Computed values

non-crystalline InGaZnO4 formed by cooling at 270 kelvin per picosecond, O atom (of a hydroxyl; neighbours Zn at 2.04 Å (which has 4 O), Zn at 2.08 Å (4 O), Ga at 2.17 Å (3 O); H at 0.979 Å; 0.98 Å from the defect) at interstitial H (charge -1; as a hydroxyl; nearest metals Zn at 2.4 Å, Zn at 2.5 Å, Ga at 2.5 Å, Zn at 2.9 Å and Zn at 3.1 Å) by LAK on r2SCAN geometries (remark: such values missed their lab check; a learned potential made the glass; metals trap two of the electrons, and in HSE06 such forms are almost never as stable as charge +1) => ¹⁷O quadrupolar coupling constant C_Q -5.68 MHz, quadrupole asymmetry parameter η 0.69